| formula | symmetry | system | method | principal ¹³C hyperfine coupling constant of smallest magnitude [MHz] | ¹³C hyperfine tensor eigenvalue with the second-largest absolute value [MHz] | largest-magnitude principal component of the carbon-13 HFC tensor [MHz] | part of the ¹³C hyperfine constant a_iso due to core-electron spin polarization [MHz] |
|---|---|---|---|---|---|---|---|
| 4H-SiC | P6_3mc | B_C-Si_C complex, 4H polytype, charge 0, spin 1/2, on the quasi-cubic site of C and the quasi-cubic site of C, about C1 symmetry, nucleus: C with 4 Si at 1.88 to 1.89 Å, 3.11 Å from the atom with the most spin | HSE06 | 16.0 | 16.1 | 32.3 | -5.57 |